Simulation summary

| formula | symmetry | case | functional | remark | defect formation enthalpy ΔHf [eV] |
|---|---|---|---|---|---|
| Ti-Ru-Al compound Ti6Ru7Al16 | Fm-3m | neutral Ti vacancy, 29-atom cell, chemical potentials of the pure elements | rev-vdW-DF2 | doubtful: it includes the strain energy of another functional's geometry | 1.45 |
| mercury zinc telluride HgZn5Te6 | R3 | neutral Zn vacancy (site 1 of 3), 24-atom cell, chemical potentials of the pure elements | MACE-MPA-0 (machine-learned potential) | - | 1.99 |
| Y8Si3Te3Se | R-3m | neutral interstitial Se, 30-atom cell, chemical potentials of the pure elements | PBEsol | - | -4.67 |
| calcium zirconium tantalum nitride Ca3ZrTa3N8 | R-3m | neutral Ta vacancy, 30-atom cell, chemical potentials of the pure elements | PBEsol | - | 9.91 |
| yttrium nickel boride YNi5B2 | Immm | neutral B vacancy, 32-atom cell, chemical potentials of the pure elements | LDA | doubtful: it includes the strain energy of another functional's geometry | 2.07 |
| palladium nickel telluride Pd2NiTe6 | P-31m | neutral Te vacancy, 27-atom cell, chemical potentials of the pure elements | TM | doubtful: it includes the strain energy of another functional's geometry | 1.73 |
| yttrium nickel phosphide YNiP | P63/mmc | neutral Y antisite on the Ni site, 36-atom cell, chemical potentials of the pure elements | SOGGA11 | doubtful: it includes the strain energy of another functional's geometry | 4.00 |
| Ta-V-Al compound TaVAl | Imma | neutral vanadium antisite on the Ta site, 36-atom cell, chemical potentials of the pure elements | HSE06 | doubtful: it includes the strain energy of another functional's geometry | 0.95 |
| MgLa2Zn3In4 | P-4m2 | neutral In vacancy (site 1 of 3), 30-atom cell, from the pure elements | HSE06 | doubtful: it includes the strain energy of another functional's geometry | 1.56 |
| strontium lanthanum silver germanide SrLaAg2Ge2 | P-3m1 | neutral Ag vacancy, 24-atom cell, chemical potentials of the pure elements | r2SCAN | - | 1.06 |
| Ga3AlPAs3 | P3m1 | neutral Ga vacancy (next to 3 As and 1 P), 32-atom cell, from the pure elements | PBEsol | doubtful | 3.33 |
| Nb3V2C2N3 | P3m1 | neutral V-on-Nb antisite (site 3 of 3), 40-atom cell, from the pure elements | r2SCAN | - | 0.21 |
| Bi2Sb2S3Te3 | C2/m | neutral Te vacancy (6-fold site), 30-atom cell, chemical potentials of the pure elements | r2SCAN | doubtful: it includes the strain energy of another functional's geometry | 1.51 |
| In3GaN2As2 | Cmm2 | neutral As-on-N antisite, 32-atom cell, from the pure elements | PBEsol | - | -0.83 |
| Mn-Fe-Pd compound MnFe5Pd2 | Pmmm | neutral Pd vacancy, 32-atom cell, chemical potentials of the pure elements | r2SCAN | - | 1.80 |
| Mg-Ag-Sn compound MgAgSn | F-43m | neutral Sn antisite on the Ag site, 24-atom cell, chemical potentials of the pure elements | r2SCAN | doubtful | 0.36 |
| Ti2GaC | R-3m | neutral Ga-on-C antisite, 28-atom cell, from the pure elements | PBEsol | - | 4.68 |
| TaNb7As3P5 | C2 | neutral P vacancy (site 3 of 3), 32-atom cell, chemical potentials of the pure elements | r2SCAN+D3(BJ)-ATM | - | 4.88 |
| Fe14CoSi | Cmmm | neutral Si-on-Fe antisite (site 3 of 6), 32-atom cell, from the pure elements | PET-OMat-S (machine-learned potential) | - | -1.19 |
| iron aluminum fluoride FeAlF6 | R-3 | neutral Al vacancy, 32-atom cell, chemical potentials of the pure elements | mBEEF | doubtful: it includes the strain energy of another functional's geometry | 14.59 |
| AgCu2 | Cm | neutral Ag vacancy (site 1 of 3), 36-atom cell, Cu-rich | HSE06 | doubtful: it includes the strain energy of another functional's geometry | 0.83 |
| Ni-Ag-Cu-Al compound Ni2AgCuAl6 | P3m1 | neutral Al antisite on the Ni site (site 1 of 2), 40-atom cell, chemical potentials of the pure elements | PBEsol | doubtful | 2.61 |
| Ge3Sb2SeTe5 | Cm | neutral Te vacancy (site 5 of 5), 33-atom cell, chemical potentials of the pure elements | MACE-MPA-0 (machine-learned potential) | doubtful: it includes the strain energy of another functional's geometry | 1.08 |
| Mo2SiGe3 | Cm | neutral Mo vacancy (next to 8 Ge and 2 Si), 36-atom cell, chemical potentials of the pure elements | r2SCAN+SOC | doubtful: it includes the strain energy of another functional's geometry | 2.72 |